rhombohedral NaMoCl$_6$ [R$\bar{3}$], neutral Cl self-interstitial (Cl$_\text{i}$), 32-atom cell, from the pure elements by MS-B86bl (remark: doubtful: it includes the strain energy of another functional's geometry) → formation energy 1.41 eV